First-principles data

Crystal  System  Theory  Remark  Result
CoSi2(111) without adsorbates, its outer trilayer consisting of one Co plane between two Si planes  C atom (bonded to 2 O and C) of intact adsorbed acetic acid, 0.91 nm⁻² coverage  PBEsol ΔSCF on r²SCAN+rVV10 geometries  its lab check passed, but had no case like this; at best metastable, as a reacted form is lower  binding energy Eb of the carbon 1s level with respect to the Fermi energy after calibration to one experimental line 287.63 eV
CH3C(CH)NC(CH3)N/NiAl(110) with mixed Al/Ni termination  -  r²SCAN+rVV10//rev-vdW-DF2  the same calculation in rev-vdW-DF2 missed its lab check  E_form (ref. CH4(g), NH3(g), H2(g)) 5.68 eV
amorphous In-Zn-O with In:Zn = 1:3  O atom (bonded to 1 In and 3 Zn at 1.99 to 2.25 Å), melt-quench model no. 3, without defects  r²SCAN with semicore states  such values missed their lab check; a learned potential made the glass  nuclear quadrupole coupling constant C_Q of ¹⁷O 1.65 MHz
Gd-doped polar orthorhombic Hf0.5Zr0.5O2 (Pca2₁) with Gd on 6.25% of cation sites and charge-compensating vacancies on 1.56% of O sites  biaxially strained (-3%) (111) film, single Hf15Zr15Gd2O63 SQS, coherent polarization reversal by exchange of the polar and nonpolar spacer layers  DFT-r2SCAN  the same calculation in r2SCAN+rVV10 missed its lab check; real films switch at far lower fields  homogeneous-switching coercive field from the path's steepest slope, forward 8.7 MV/cm; ideal coercive field from the steepest point of the switching energy profile, backward 4.5 MV/cm